Computed values

| Crystal | Symmetry | Case | expt. | Method | Remark | Theoretical band-gap energy [eV] |
|---|---|---|---|---|---|---|
| Y3Ru2Zn(110) surface | P4/mmm | 4.8 Å film | - | HSEsol | - | 0.00 |
| KTlCl2(110) surface | Fm-3m | 10.6 Å film | - | TASK | doubtful | 5.75 |
| K2RbTlCd2Si2S8 | P222 | - | - | DFT-HSE06 | - | 3.83 |
| ZrTiCoPd(110) surface | P4mm | 8.3 Å film | - | HISS | - | 0.00 |
| Ba2AuP(11-20) surface | R3m | 9.1 Å film | - | HISS+SOC | - | 0.98 |
| SrCa5Zn4(101) surface | P4/mmm | 10.8 Å film | - | DFT-PBEsol | - | 0.00 |
| alpha-calcium fluoride | - | - | band gap = 12.2 eV | DFT (LDA) | - | 6.88 |
| TmAg2In | Fm-3m | - | - | DFT-HSE06 | - | 0.00 |
| RuRh2Pt6(010) surface | C2/m | 5.8 Å film | - | DFT-HSE06 | - | 0.00 |
| CrMnIrSi | - | thin film exposing the (110) face, about 8 Å thick, with V for the outermost Cr | - | SOGGA | doubtful | 0.00 |
| Pt4B | R-3m | (0001) surface, 21.0 Å film | - | DFT-HSE06 | - | 0.00 |
| Sc2ZnN | Cmcm | (001) surface, 8.8 Å film | - | DFT-HSE06 | - | 0.00 |
| AgHS | Aem2 | 2D form, 4 layers | - | HISS | - | 2.95 |
| La3Co2Ga3(010) surface | C2/m | 4.4 Å film | - | DFT-HSE06 | - | 0.00 |
| VFeSb | P63/mmc | - | - | PBEsol+DMFT | - | 0.00 |
| Ga2AlN2As | Imm2 | (100) surface, 5.1 Å film | - | DFT-HSE06 | - | 0.00 |
| YMn2GeSi | - | (100) film, about 8 Å thick, with Re for the outermost Mn | - | PBEsol+DMFT | - | 0.00 |
| Co3AgCu3(11-20) surface | R3m | 3.8 Å film | - | DFT-r2SCAN | - | 0.00 |
| K2MgSnS4 | I-42m | - | - | r2SCAN+rVV10 | - | 3.05 |
| Sc3C | R-3m | (11-20) surface, 4.9 Å film | - | HISS | - | 0.00 |
| Al3As2Sb(10-10) surface | P63mc | 7.1 Å film | - | r2SCAN+rVV10 | - | 1.22 |
| LiNi2Si(110) surface | Fm-3m | 9.7 Å film | - | optB88-vdW | - | 0.00 |
| TaW2Mo(110) surface | P4mm | 4.5 Å film | - | HSE12s | - | 0.00 |
| Ti2PdN | R-3m | (11-20) surface, 8.8 Å film | - | DFT-HSE06 | - | 0.00 |
| Si4C(11-20) surface | R-3m | 3.5 Å film | Si0.8C0.2 (alloy, amorphous): band gap = 2.0 eV (film, plasma-deposited from SiH4 and C2H4) | DFT-HSE06 | - | 0.00 |
| NbAu2 | P6/mmm | - | - | BLYP | - | 0.00 |
| V2WSi6 | C222 | - | - | SCAN | - | 0.00 |
| Zr2N2O | C2/m | (010) surface, 4.3 Å film | - | HSE12s | - | 3.54 |
| Sc3As2S | - | thin film exposing the (10-10) face, about 10 Å thick ({211} on the underlying cubic axes), with Er for the outermost Sc | - | DFT-PBEsol | - | 0.00 |
| SrSnSeS | Cm | - | - | DFT-PBEsol | doubtful: the gap is so narrow that the bands may be crossed or inverted | 0.12 |
| BaIrSnGe(100) surface | P4/nmm | 6.3 Å film | - | DFT-r2SCAN | - | 0.00 |
| SrNi2Ga2 | - | thin film exposing the (101) face, about 12 Å thick (on the ordered crystal's own axes), with Si for the outermost Ga | - | DFT-PBEsol | - | 0.00 |